Computed values

| compound | space group | case | theory | remark | result |
|---|---|---|---|---|---|
| CoPt | Pmma, No. 51 | (001) face, 18.2 Å thick layer | AM05 | - | density of states within about 0.2 eV of the Fermi level 1.152 states/eV per atom; spin polarisation near the Fermi level -63.85 %; largest spin moment on one atom 1.913 μB |
| Y$_2$Sc$_2$Si$_3$ | P$\bar{6}$m2, No. 187 | - | r²SCAN | doubtful | density of states within about 0.2 eV of the Fermi level 0.375 states/eV per atom |
| B2 YCu | - | (110) face, 14.7 Å thick layer | WC | - | density of states within about 0.2 eV of the Fermi level 0.760 states/eV per atom |
| orthorhombic NiGe | Pnma, No. 62 | (010) face, 5.2 Å thick layer | r²SCAN | - | density of states within about 0.2 eV of the Fermi level 0.482 states/eV per atom |
| Ca$_2$In | Pnma, No. 62 | (010) face, 5.3 Å thick layer | r²SCAN | doubtful | density of states within about 0.2 eV of the Fermi level 0.578 states/eV per atom |
| PtBi$_2$ | I4/mmm, No. 139 | (100) face, 10.2 Å thick layer | WC | - | density of states within about 0.2 eV of the Fermi level 0.271 states/eV per atom |
| L12 TiPd3 | Pm-3m | (111) surface, 4.5 Å film | GGA-PBEsol | - | density of states within about 0.2 eV of the Fermi level 0.917 states/eV per atom |
| L12 AuCu3 | Pm-3m | (111) surface, 10.9 Å film | GGA-PBE | doubtful | density of states within about 0.2 eV of the Fermi level 0.408 states/eV per atom |